## LaIr₂Ge₂ (P4/nmm, No. 129)
r²SCAN results
imaginary part of the interband dielectric function at 0.5 eV: 35
imaginary part of the interband dielectric function at 0.75 eV: 26
imaginary part of the interband dielectric function at 1 eV: 42
imaginary part of the interband dielectric function at 1.25 eV: 31
imaginary part of the interband dielectric function at 1.5 eV: 26
imaginary part of the interband dielectric function at 2 eV: 17

## V2Ni9Zn (P4/mmm)
r²SCAN results
imaginary part of the interband dielectric function at 3 eV: 16
imaginary part of the interband dielectric function at 5 eV: 6.3

## La₂Rh₄PtAs₃ (P-4m2, No. 115)
r²SCAN results
imaginary part of the interband dielectric function at 0.5 eV: 66
imaginary part of the interband dielectric function at 0.75 eV: 47
imaginary part of the interband dielectric function at 1 eV: 30
imaginary part of the interband dielectric function at 1.25 eV: 30
imaginary part of the interband dielectric function at 1.5 eV: 23
imaginary part of the interband dielectric function at 2 eV: 19

## Mg₈NiZn₂ (C2/m, No. 12)
r²SCAN results
imaginary part of the interband dielectric function at 0.5 eV: 94
imaginary part of the interband dielectric function at 0.75 eV: 39
imaginary part of the interband dielectric function at 1 eV: 29
imaginary part of the interband dielectric function at 1.25 eV: 42
imaginary part of the interband dielectric function at 1.5 eV: 46
imaginary part of the interband dielectric function at 2 eV: 23

## Y₃ScPd₂ (Immm, No. 71)
r²SCAN results
imaginary part of the interband dielectric function at 3 eV: 7.9
imaginary part of the interband dielectric function at 5 eV: 6.7

## La2Au4Ga3Ge (P-4m2)
r²SCAN results
imaginary part of the interband dielectric function at 3 eV: 9.1
imaginary part of the interband dielectric function at 5 eV: 7.2

## BiSn₂Te₃ (Immm, No. 71)
r²SCAN+rVV10 results
imaginary part of the interband dielectric function at 0.5 eV: 40
imaginary part of the interband dielectric function at 0.75 eV: 61
imaginary part of the interband dielectric function at 1 eV: 36
imaginary part of the interband dielectric function at 1.25 eV: 45
imaginary part of the interband dielectric function at 1.5 eV: 59
imaginary part of the interband dielectric function at 2 eV: 28

## beta-MoB (Cmcm, No. 63)
r²SCAN results
imaginary part of the interband dielectric function at 3 eV: 12
imaginary part of the interband dielectric function at 5 eV: 19